Computed values

According to HSE06, Rb2SnH5F (space group I4mm, #107) has a calculated band gap of 2.95 eV.
At the SOGGA level, Ti4CoRh (space group P4/mmm, #123) shows a calculated band gap of 0.00 eV.
At the r2SCAN+SOC level, Sn6Te5Se (space group C2/m, #12) (remark: doubtful: so small a gap may close between the k-points) shows a calculated band gap of 0.07 eV.
At the SCAN0 level, C5H8BrIN2OS (space group P-1) shows a calculated band gap of 4.36 eV.
According to r2SCAN0, TaNbO5 (space group Cm) (+4.5% shear strain between [001] and [010]) has a calculated band gap of 5.45 eV.
At the GW (G0W0@r2SCAN) level, LiBi2NbSe6 (space group C2/m, #12) (remark: doubtful) shows a calculated band gap of 0.76 eV.
According to r²SCAN, Pt3Ge (space group P63/mmc, #194) (at the lattice parameters of Ni3Ge) has a calculated band gap of 0.00 eV.
According to optPBE-vdW, molybdenum diselenide (MoSe2) (space group C2/m, #12) has a calculated band gap of 0.00 eV. As measured, MoSe2 (layer-type, P63/mmc) has a band gap of 1.1 eV.
At the HSE06 level, ZnN2 (space group C2/m) shows a calculated band gap of 0.00 eV.
At the revTPSS level, MoCr2Ge (space group Ama2, #40) (under 9 GPa pressure) shows a calculated band gap of 0.00 eV.
At the HSE06 level, AuPd3 (space group Cmmm, #65) (under 3 GPa pressure) shows a calculated band gap of 0.00 eV.
At the r²SCAN level, LuScSi (space group I4/mmm, #139) (under biaxial strain of -2% in the (001) plane) shows a calculated band gap of 0.00 eV.
At the N12-SX level, BaAu (space group Pnma) shows a calculated band gap of 0.00 eV.
At the HSE12 level, Hg3PI3 (space group Pm, #6) (at the lattice parameters of Hg3AsI3) shows a calculated band gap of 1.58 eV.
According to HSE06, Ag3AlGa2S6 (space group P31c, #159) has a calculated band gap of 2.11 eV.
At the PBEsol+SOC level, TiNbZn4 (space group F-43m, #216) shows a calculated band gap of 0.00 eV.